Computed values

We ran PBEsol on HSE06 geometries on Bi on Ge's site next to P on Ge's site in diamond-cubic Ge [Fd-3m] (at the measured lattice, charge +1, spin 1/2, about Cs symmetry, nucleus: Ge with 3 Ge at 2.42 to 2.44 Å and 1 Bi at 2.70 Å, 4.52 Å from the atom with the most spin, mean of 2 alike) (remark: this charge is never the stable one; the isotropic part lacks core polarization) and found that its isotropic ⁷³Ge hyperfine constant is -14.9 MHz and its ⁷³Ge axial hyperfine parameter b (defined by A∥ = a + 2b) is -3.07 MHz.
We ran HSE on substitutional silver on the silicon site in zinc-blende GeSi (an ordered alloy, charge -1, spin 1, about C3v symmetry, nucleus: Ge with 3 Si at 2.36 to 2.37 Å and 1 Ag at 2.44 Å, 2.44 Å from the atom with the most spin) (remark: the ground state is unsure; rough, as it's sensitive to the k-mesh; the isotropic part lacks core polarization) and found that its isotropic ⁷³Ge hyperfine constant is 6.62 MHz and its ⁷³Ge axial hyperfine parameter b (defined by A∥ = a + 2b) is 0.17 MHz.
We ran PBEsol on HSE06 geometries on the complex formed by substitutional nitrogen on the oxygen site and substitutional silicon on the germanium site in tetragonal GeO2 (charge 0, spin 1/2, about C2v symmetry, nucleus: Ge with 5 O at 1.88 to 1.92 Å and 1 N at 1.93 Å, 1.93 Å from the atom with the most spin, mean of 2 alike) (remark: the isotropic part lacks core polarization) and found that its isotropic ⁷³Ge hyperfine constant is 19.1 MHz and its ⁷³Ge axial hyperfine parameter b (defined by A∥ = a + 2b) is 0.40 MHz.